With r2SCAN molecular dynamics, we obtain for the recoil ejection of HfF5 from the surface of initially bare amorphous HfO2, then modified (O replaced by 2 F: 5.0 per nm²) (kick along the outward normal to the group HfF5 as a whole with ligands that it shared with its neighbours, which has 1 Hf-F and 4 F-Hf bonds to the surface and whose Hf lies 1.87 Å below the highest atom, 1.19 nm² cell at 0 K) (remark: not checked against measurements; it probably comes clear as an ion, and the cost of making it neutral is counted; a learned potential made the glass) an outward kinetic energy left to the HfF5 once it has escaped (estimated after a recoil of 13.05 eV) of 0.03 eV.